Computed values

Calculations on a surface Hf atom (bonded to 6 O, and to N of the adsorbate; 1.8 Å below the adsorbate-free surface's top heavy atom) beside the adsorbed product of the step O-H* + Ta(NMe2)5 → O-Ta(NMe2)4* + HNMe2 on hydroxyl-terminated monoclinic HfO2 (-111) (terminal OH: 2.3 nm⁻², bridging OH: 2.3 nm⁻², H2O: 2.3 nm⁻²) (at a coverage of 0.76/nm²) with PBEsol ΔSCF on r2SCAN+rVV10 geometries (remark: its lab check passed, but had no case like this; its calibration, in a metal, may not carry over; the product may have lower forms; less sure for a transition metal in a compound) yield a Hf 4f7/2 BE (vs. E_vac of the adsorbate-free surface, one-point calibration to experiment) of 20.65 eV.